First-principles data

amorphous InGaZnO4 of low density (5.53 g/cm³), In atom (with a share of the trapped electrons; neighbours O at 2.22, 2.28, 2.34, 2.40 and 2.43 Å; nearest metal In at 3.03 Å; 2.95 Å from the defect) at interstitial H (charge -1; as a hydroxyl; nearest metals In at 2.6 Å, In at 2.7 Å, In at 2.9 Å, Ga at 3.1 Å and In at 3.3 Å) by HSE06 on r2SCAN geometries (remark: such values missed their lab check, which had only other elements; a learned potential made the glass; metals trap two of the electrons, and in HSE06 such forms are almost never as stable as charge +1) -> indium-115 quadrupolar coupling C_Q -287 MHz, asymmetry parameter of the nuclear quadrupole interaction 0.38